r2SCAN run on Mn at the Σ5(001) twist GB in fcc Cu, number of solute atoms per unit GB area = 1.56 nm⁻² (remark: this method missed its lab check) finished: ΔE_seg of the lowest-energy segregation site vs. the most stable bulk Cu site (negative = favourable) = -0.24 eV